| crystal | symmetry | case | method | remark | total magnetic moment per cell [Bohr magnetons] | largest local magnetic moment (spin contribution) [Bohr magnetons] |
|---|---|---|---|---|---|---|
| Ba2MnO3 | C2/c | S substituting for O (site 2 of 4), 1 in 12 | DFT-PBEsol | not the ground state | 20 | 3.813 |
| Ag2CuAsO4 | P1 | Hg substitutional on Ag (8-fold site), 1 in 10 | r²SCAN+D3(BJ) | - | 1 | 0.396 |
| ordered Cd0.125Zn0.875S0.75Se0.25 | Cm | As substitutional on S (site 1 of 6), 1 in 12 | DFT-PBEsol | doubtful | 0.333 | 0.095 |
| BaCrSn2F8 | P-1 | In substitutional on Sn, 1 in 6 | rVV10 | - | 11 | 3.039 |